Simulation summary

Cd5SSe4 [R3m]
functional: r2SCAN
directional harmonic mean hole mass ⟨1/m_h*⟩⁻¹: 0.267 m0

Li2AlO2F [P-3m1]
functional: PBEsol
remark: doubtful
directional harmonic mean hole mass ⟨1/m_h*⟩⁻¹: 1.159 m0

SrCaAg4S4 [C2/m]
functional: MS-B86bl
directional harmonic mean hole mass ⟨1/m_h*⟩⁻¹: 0.459 m0

Rb4STe [R-3m]
functional: PBEsol
remark: doubtful
directional harmonic mean hole mass ⟨1/m_h*⟩⁻¹: 2.347 m0

In2AlGaTe4 [C2]
functional: AM05
directional harmonic mean hole mass ⟨1/m_h*⟩⁻¹: 0.335 m0

Cd4ZnSTe4 [R3m]
functional: PBEsol
directional harmonic mean hole mass ⟨1/m_h*⟩⁻¹: 0.141 m0
arithmetic mean of the Voigt and Reuss shear moduli: 15.90 GPa
VRH-averaged elastic modulus E: 42.70 GPa
C11: 69.63 GPa
C12: 33.32 GPa

RbLiH2Cl4 [I422]
functional: r2SCAN
remark: doubtful
directional harmonic mean hole mass ⟨1/m_h*⟩⁻¹: 1.366 m0

KIBr2 [P63/mmc]
functional: PBEsol
directional harmonic mean hole mass ⟨1/m_h*⟩⁻¹: 1.878 m0
C11: 8.65 GPa
C12: 6.22 GPa
C13: 8.51 GPa
C33: 21.81 GPa

CaCuTeF [P4/nmm]
functional: PBEsol
directional harmonic mean hole mass ⟨1/m_h*⟩⁻¹: 0.454 m0
arithmetic mean of the Voigt and Reuss shear moduli: 16.91 GPa
VRH-averaged elastic modulus E: 46.65 GPa
C11: 121.8 GPa
C12: 33.70 GPa

K3Sb [P63/mmc]
functional: PBEsol
remark: doubtful
directional harmonic mean hole mass ⟨1/m_h*⟩⁻¹: 1.261 m0

Pb2BO3Br [P321]
functional: LDA
directional harmonic mean hole mass ⟨1/m_h*⟩⁻¹: 1.054 m0
arithmetic mean of the Voigt and Reuss shear moduli: 16.85 GPa
VRH-averaged elastic modulus E: 43.99 GPa
C11: 78.88 GPa
C12: 48.48 GPa
C13: 18.79 GPa

PbCd2Te3 [Cc]
functional: PBEsol
directional harmonic mean hole mass ⟨1/m_h*⟩⁻¹: 0.681 m0
arithmetic mean of the Voigt and Reuss shear moduli: 4.45 GPa
VRH-averaged elastic modulus E: 12.41 GPa
polycrystalline Poisson's ratio ν (Hill average): 0.396
polycrystalline longitudinal sound velocity: 2.052 km/s

CaCdHgF6 [Imm2]
functional: PBEsol
remark: doubtful
directional harmonic mean hole mass ⟨1/m_h*⟩⁻¹: 3.234 m0

MnPtO4 [P-1]
functional: r2SCAN+rVV10
directional harmonic mean hole mass ⟨1/m_h*⟩⁻¹: 1.247 m0
maximum phonon frequency at Γ (simulation cell): 620.8 cm^-1
largest atomic spin magnetic moment: 2.711 μ_B

ZrSnPtS6 [P3m1]
functional: r2SCAN+D3(BJ)
directional harmonic mean hole mass ⟨1/m_h*⟩⁻¹: 1.395 m0

Mg4CdSSe4 [Imm2]
functional: PBEsol+D3(BJ)
directional harmonic mean hole mass ⟨1/m_h*⟩⁻¹: 0.449 m0

copper indium diselenide [I-42m]
functional: r2SCAN
directional harmonic mean hole mass ⟨1/m_h*⟩⁻¹: 2.686 m0
experiment: CuInSe2 (chalcopyrite, I-42d): hole mass 0.71 m_e (300 K)

La4YLiS8 [I-4]
functional: PBEsol
directional harmonic mean hole mass ⟨1/m_h*⟩⁻¹: 0.794 m0
arithmetic mean of the Voigt and Reuss shear moduli: 35.99 GPa
VRH-averaged elastic modulus E: 92.64 GPa
C11: 134.1 GPa
C12: 33.92 GPa
C13: 46.73 GPa

AuNCO [Cmcm]
functional: r2SCAN+D4
remark: doubtful
directional harmonic mean hole mass ⟨1/m_h*⟩⁻¹: 0.494 m0

InGaSe2I2 [Cm]
functional: LDA
directional harmonic mean hole mass ⟨1/m_h*⟩⁻¹: 0.475 m0

HfTa2WO10 [P4mm]
functional: PBEsol+U
remark: doubtful
directional harmonic mean hole mass ⟨1/m_h*⟩⁻¹: 0.602 m0

In6AlP7 [I-4m2]
functional: PBEsol
directional harmonic mean hole mass ⟨1/m_h*⟩⁻¹: 0.161 m0
arithmetic mean of the Voigt and Reuss shear moduli: 33.77 GPa
VRH-averaged elastic modulus E: 87.19 GPa
C11: 122.4 GPa
C12: 32.21 GPa

TlInTeS4 [I-4]
functional: PBEsol
remark: doubtful
directional harmonic mean hole mass ⟨1/m_h*⟩⁻¹: 1.929 m0

Cd5S3Te2 [I-4m2]
functional: r2SCAN
directional harmonic mean hole mass ⟨1/m_h*⟩⁻¹: 0.298 m0